DFT results

* bare Cu(111), reaction BuNH2 → C4H10N* + H* (by C-H scission; BuNH2 = butylamine), 0.88 nm² cell: r2SCAN+rVV10 C–H separation at the saddle point for the bond that breaks 2.03 angstrom, minimum possible magnitude of the transition state's imaginary frequency 100 cm^-1, zero-point vibrational energy (ZPVE) correction to the transition-state energy vs separated reactants -0.19 eV
* clean W(110), reaction BuNH2 → C4H10N* + H* (by C-H scission; BuNH2 = butylamine), cell footprint 1.13 nm²: r2SCAN+rVV10 C–H separation at the saddle point for the bond that breaks 1.48 angstrom, minimum possible magnitude of the transition state's imaginary frequency 1045 cm^-1, zero-point vibrational energy (ZPVE) correction to the transition-state energy vs separated reactants -0.14 eV